Computed values

- Ag2ThBr6 (space group Pnnm): r2SCAN+rVV10 average Bader volume of Ag 19.8 Å³, average Bader volume of Th 21.1 Å³, average Bader volume of Br 35.3 Å³
- K2TeSe2 (space group Cmc21): r2SCAN+rVV10 average Bader volume of K 21.6 Å³, average Bader volume of Te 36.0 Å³, average Bader volume of Se 38.7 Å³
- Ca2MgRh4Sb3 (space group P-4m2): r²SCAN average Bader volume of Ca 14.2 Å³, average Bader volume of Mg 6.2 Å³, average Bader volume of Rh 24.2 Å³, average Bader volume of Sb 24.7 Å³
- CsHg2InBr8 (space group P-1): r2SCAN+rVV10 average Bader volume of Cs 39.2 Å³, average Bader volume of Hg 24.6 Å³, average Bader volume of In 15.3 Å³, average Bader volume of Br 35.9 Å³
- Ag6ZnGa8 (space group R-3): r²SCAN average Bader volume of Ag 18.8 Å³, average Bader volume of Zn 16.9 Å³, average Bader volume of Ga 17.2 Å³
- Cs3Na2I3Br2 (space group I4/mmm): r2SCAN+rVV10 average Bader volume of Cs 43.3 Å³, average Bader volume of Na 9.6 Å³, average Bader volume of I 64.1 Å³, average Bader volume of Br 45.5 Å³
- Ba8PdAgAu2 (space group P2/m): r²SCAN average Bader volume of Ba 45.4 Å³, average Bader volume of Pd 50.2 Å³, average Bader volume of Ag 57.5 Å³, average Bader volume of Au 57.1 Å³
- Zr2Ni3Si (space group P63/mmc): r²SCAN average Bader volume of Zr 13.6 Å³, average Bader volume of Ni 13.9 Å³, average Bader volume of Si 15.1 Å³
- Sr2Pd6ZnAs (space group C2/m): r²SCAN average Bader volume of Sr 19.5 Å³, average Bader volume of Pd 22.5 Å³, average Bader volume of Zn 15.6 Å³, average Bader volume of As 18.4 Å³
- LaCuGa6 (space group P4/mmm): r²SCAN average Bader volume of La 22.9 Å³, average Bader volume of Cu 14.8 Å³, average Bader volume of Ga 18.4 Å³
- Na2CeHfSe4 (space group P2/m): r2SCAN+rVV10 average Bader volume of Na 9.4 Å³, average Bader volume of Ce 20.8 Å³, average Bader volume of Hf 14.7 Å³, average Bader volume of Se 35.4 Å³
- La4In5 (space group P63/mcm): r²SCAN average Bader volume of La 26.3 Å³, average Bader volume of In 34.1 Å³
- Co5Ni3 (space group I-4m2): r²SCAN average Bader volume of Co 10.5 Å³, average Bader volume of Ni 10.8 Å³
- LaAg(SeO4)2 (space group P-3m1): r²SCAN average Bader volume of Ag 19.5 Å³, average Bader volume of La 19.7 Å³, average Bader volume of Se 8.1 Å³, average Bader volume of O 17.0 Å³
- Ti6C4P (space group Cmcm): r²SCAN average Bader volume of Ti 9.0 Å³, average Bader volume of C 13.1 Å³, average Bader volume of P 21.3 Å³
- Pt6GaSn (space group P4/mmm): r²SCAN average Bader volume of Pt 16.9 Å³, average Bader volume of Ga 10.3 Å³, average Bader volume of Sn 13.4 Å³
- Pd9AgZn2 (space group P4/mmm): r²SCAN average Bader volume of Pd 15.6 Å³, average Bader volume of Ag 14.9 Å³, average Bader volume of Zn 11.1 Å³
- CsYTiS4 (space group P21/m): r2SCAN+rVV10 average Bader volume of Cs 38.9 Å³, average Bader volume of Y 15.0 Å³, average Bader volume of Ti 9.8 Å³, average Bader volume of S 32.9 Å³
- Mo2Ni3Ir4 (space group C2/m): r²SCAN average Bader volume of Mo 12.0 Å³, average Bader volume of Ni 10.4 Å³, average Bader volume of Ir 16.1 Å³
- La3Ga4Ge4 (space group Immm): r²SCAN average Bader volume of La 24.1 Å³, average Bader volume of Ga 20.2 Å³, average Bader volume of Ge 24.0 Å³
- Au5Al2Sn2 (space group P-1): r²SCAN average Bader volume of Au 26.5 Å³, average Bader volume of Al 7.4 Å³, average Bader volume of Sn 20.9 Å³
- Y3Au2Ga7 (space group Cmmm): r²SCAN average Bader volume of Y 16.2 Å³, average Bader volume of Au 26.3 Å³, average Bader volume of Ga 19.5 Å³
- SrSc2Te4 (space group Cmcm): r2SCAN+rVV10 average Bader volume of Sr 20.2 Å³, average Bader volume of Sc 11.9 Å³, average Bader volume of Te 42.7 Å³
- Ag3Se2 (space group C2/m): r²SCAN average Bader volume of Ag 17.9 Å³, average Bader volume of Se 24.1 Å³